gas-phase reaction Co(dmae)3 → Co(dmae)2 + dmae, dmae: 2-dimethylaminoethoxo | PBE0-D3(BJ) (remark: a ground state's spin is unsure) | reactant Co-O distance to the leaving group: 1.920 Å | reactant Co-N distance to the leaving group: 4.355 Å | total bond order to the leaving ligand (Wiberg-Mayer analysis): 0.46 | relaxed force constant (1/compliance constant) of the scissile bond: 161 N/m | q_Bader(LG), reactant (LG = leaving group): -0.68 e | D_e to unrelaxed fragments: 226 kJ/mol